At the r²SCAN level, interstitial N (N(i)) in baddeleyite (ZrO2) (q = +1) shows a Bader charge of Zr (one atom 3.5 Å from the defect's centre) of 2.66 e, a Bader charge of O (one atom 3.9 Å from the defect's centre) of -1.35 e and a Bader charge of O (one atom 4.8 Å from the defect's centre) of -1.35 e.